First-principles data

## GaNaFr2Cl5F [I4mm]
DFT-PBEsol results
electron band mass: 0.44 m_0

## Tl2MgCaBr3Cl3 [P1]
DFT-PBEsol results
average distance between Br and its 2 nearest neighbours: 2.772 Å

## ZnCu2Br4 [P-42m]
PET-OMAD-S (machine-learned potential) results
remark: without LO-TO splitting
maximum zone-center phonon frequency (no LO-TO splitting): 206 cm-1

## HfMgSiO5 [Cc], P = 4 GPa
DFT-HSE06 results
computed band gap: 6.25 eV

## Sr2BiNbO6 [R-3]
MACE-MPA-0 (machine-learned potential) results
enthalpy of formation: -2.59 eV per atom

## Zr8AlIn [P4/m]
DFT-r2SCAN results
density: 6.508 g/cc
mean nearest-neighbour (NN) spacing: 3.060 Å
unit-cell parameter a: 7.252 Å
c lattice constant: 4.229 Å
average distance between Al and its 12 nearest neighbours: 3.073 Å
average distance between In and its 12 nearest neighbours: 3.229 Å

## IrTi4 [I4/m]
DFT-r2SCAN results
density: 7.966 g/cc
mean nearest-neighbour (NN) spacing: 2.664 Å
unit-cell parameter a: 7.198 Å
c lattice constant: 3.087 Å
avg. NN distance at the Ir site (8 neighbors): 2.664 Å

## Sn8AuAg [C222]
PET-OMat-S (machine-learned potential) results
remark: without LO-TO splitting
maximum zone-center phonon frequency (no LO-TO splitting): 132 cm-1

## Al2Fe3Ti [P4/mmm]
PET-OMat-S (machine-learned potential) results
enthalpy of formation: -0.37 eV per atom

## BiLi3Se3S [Cm]
DFT-HSE06 results
frequency of the lowest Γ-point optical mode (negative values denote imaginary frequencies): 59.19 cm-1

## AgY2In [P4/mmm]
DFT (LDA) results
DOS within ~0.2 eV of E_F: 0.782 states/eV per atom
mean Fermi velocity ⟨v_F⟩: 3.219 10⁵ m/s

## CrSr2O2Cl2 [I4/mmm]
optB86b-vdW results
remark: not the ground state; doubtful: it includes the strain energy of another functional's geometry
enthalpy of formation: -2.52 eV per atom